Simulation summary

1. MgZn2Se3 [Cc]: r2SCAN shifted to the HSE06 gap refractive index at long wavelengths 2.33, electronic permittivity 5.42, refractive index at 589 nm 2.46, birefringence at long wavelengths 0.006, birefringence at 589 nm 0.010, Abbe number 12
2. Cs₂Er₂HfTe₆ [C2/m]: r2SCAN+rVV10 shifted to the HSE06 gap refractive index at long wavelengths 2.60, electronic permittivity 6.78, refractive index at 589 nm 3.23, birefringence at long wavelengths 0.269, birefringence at 589 nm 0.808, onset of direct absorption at 1 per μm 2.14 eV
3. BaSnSi₂O₆ [Cmcm]: r2SCAN shifted to the HSE06 gap refractive index at long wavelengths 1.81, electronic permittivity 3.26, refractive index at 589 nm 1.84, birefringence at long wavelengths 0.036, birefringence at 589 nm 0.041, Abbe number 30
4. K₂PbHfTe₄ [P2/m]: r2SCAN shifted to the HSE06 gap with spin–orbit coupling refractive index at long wavelengths 3.09, electronic permittivity 9.52, refractive index at 589 nm 4.10, birefringence at long wavelengths 0.661, birefringence at 589 nm 2.394, onset of direct absorption at 1 per μm 1.09 eV
5. LaAcFeN₃ [P2₁/m]: r2SCAN shifted to the HSE06 gap refractive index at long wavelengths 2.81, electronic permittivity 7.90, refractive index at 589 nm 3.31, birefringence at long wavelengths 0.350, birefringence at 589 nm 0.573, onset of direct absorption at 1 per μm 1.85 eV
6. La₂H₂ICl₃ [P3m1]: r2SCAN+rVV10 shifted to the HSE06 gap refractive index at long wavelengths 2.01, electronic permittivity 4.06, refractive index at 589 nm 2.07, birefringence at long wavelengths 0.096, birefringence at 589 nm 0.108, Abbe number 25
7. Rb₂SrGeCl₆ [P2₁/c]: r2SCAN+rVV10 shifted to the HSE06 gap refractive index at long wavelengths 1.78, electronic permittivity 3.15, refractive index at 589 nm 1.82, birefringence at long wavelengths 0.007, birefringence at 589 nm 0.007, Abbe number 25
8. LiGdNiSn [F4̄3m]: r2SCAN shifted to the HSE06 gap refractive index at long wavelengths 4.56, electronic permittivity 20.7, refractive index at 589 nm 3.69, onset of direct absorption at 1 per μm 1.16 eV, theoretical onset above band gap 0.59 eV, onset of direct absorption at 10 per μm 1.21 eV
9. Sr₂ZnMoO₆ [P2₁/c]: r2SCAN shifted to the HSE06 gap refractive index at long wavelengths 2.20, electronic permittivity 4.85, refractive index at 589 nm 2.29, birefringence at long wavelengths 0.008, birefringence at 589 nm 0.007, Abbe number 17
10. US2Br2 [C2/m]: r2SCAN+rVV10 shifted to the HSE06 gap refractive index at long wavelengths 2.10, electronic permittivity 4.43, refractive index at 589 nm 2.19, birefringence at long wavelengths 0.133, birefringence at 589 nm 0.175, onset of direct absorption at 1 per μm 2.74 eV
11. Ag₂Hf(BO₃)₂ [C2/m]: r2SCAN shifted to the HSE06 gap refractive index at long wavelengths 1.91, electronic permittivity 3.66, refractive index at 589 nm 1.95, birefringence at long wavelengths 0.097, birefringence at 589 nm 0.106, Abbe number 36
12. Ba₄NiTc₂O₁₂ [R3̄m]: r2SCAN+U shifted to the HSE06 gap refractive index at long wavelengths 2.52, electronic permittivity 6.34, refractive index at 589 nm 2.84, birefringence at long wavelengths 0.014, birefringence at 589 nm 0.001, onset of direct absorption at 1 per μm 2.46 eV
13. Rb₂Zn(CO₃)₂ [C2/m]: r2SCAN shifted to the HSE06 gap refractive index at long wavelengths 1.57, electronic permittivity 2.47, refractive index at 589 nm 1.58, birefringence at long wavelengths 0.125, birefringence at 589 nm 0.132, Abbe number 61
14. LiSiBO₄ [I4̄]: r2SCAN shifted to the HSE06 gap refractive index at long wavelengths 1.59, electronic permittivity 2.53, refractive index at 589 nm 1.60, birefringence at long wavelengths 0.002, birefringence at 589 nm 0.002, Abbe number 96
15. Tl₃Ce₃HfS₈ [R3̄m]: r2SCAN+rVV10 shifted to the HSE06 gap refractive index at long wavelengths 2.37, electronic permittivity 5.64, refractive index at 589 nm 2.52, birefringence at long wavelengths 0.008, birefringence at 589 nm 0.049, onset of direct absorption at 1 per μm 2.10 eV
16. CaSn₃(P₂O₇)₂ [P2₁/c]: r2SCAN shifted to the HSE06 gap refractive index at long wavelengths 1.94, electronic permittivity 3.78, refractive index at 589 nm 2.07, birefringence at long wavelengths 0.238, birefringence at 589 nm 0.398, Abbe number 7.3
17. SrPbTe₂ [P4/mmm]: r2SCAN+rVV10 shifted to the HSE06 gap refractive index at long wavelengths 3.46, electronic permittivity 12.0, refractive index at 589 nm 5.69, birefringence at long wavelengths 0.106, birefringence at 589 nm 0.268, onset of direct absorption at 1 per μm 1.68 eV
18. TiSn(BO3)2 [R-3]: r2SCAN shifted to the HSE06 gap refractive index at long wavelengths 2.20, electronic permittivity 4.83, refractive index at 589 nm 2.33, birefringence at long wavelengths 0.047, birefringence at 589 nm 0.026, Abbe number 9.9
19. BaLaON [Pmc2₁]: r2SCAN shifted to the HSE06 gap refractive index at long wavelengths 2.24, electronic permittivity 5.03, refractive index at 589 nm 2.42, birefringence at long wavelengths 0.091, birefringence at 589 nm 0.133, onset of direct absorption at 1 per μm 2.51 eV
20. K₃PrSb₂O₆ [P3̄m1]: r2SCAN shifted to the HSE06 gap refractive index at long wavelengths 1.85, electronic permittivity 3.43, refractive index at 589 nm 1.91, birefringence at long wavelengths 0.071, birefringence at 589 nm 0.090, Abbe number 21
21. K₆OBr₂Cl₂ [C2/m]: r2SCAN+rVV10 shifted to the HSE06 gap refractive index at long wavelengths 1.55, electronic permittivity 2.41, refractive index at 589 nm 1.58, birefringence at long wavelengths 0.009, birefringence at 589 nm 0.017, Abbe number 20
22. Co10Ge3O16 [R-3m]: r2SCAN+U shifted to the HSE06 gap refractive index at long wavelengths 2.03, electronic permittivity 4.14, refractive index at 589 nm 2.09, birefringence at long wavelengths 0.012, birefringence at 589 nm 0.015, Abbe number 27
23. TlCuCoCl₅ [P1]: r2SCAN+U+rVV10 shifted to the HSE06 gap refractive index at long wavelengths 2.01, electronic permittivity 4.03, refractive index at 589 nm 2.42, birefringence at long wavelengths 0.232, birefringence at 589 nm 0.816, onset of direct absorption at 1 per μm 2.02 eV
24. InRuI₆ [C2]: r2SCAN+rVV10 shifted to the HSE06 gap refractive index at long wavelengths 2.65, electronic permittivity 7.04, refractive index at 589 nm 2.50, birefringence at long wavelengths 0.323, birefringence at 589 nm 0.446, onset of direct absorption at 1 per μm 1.39 eV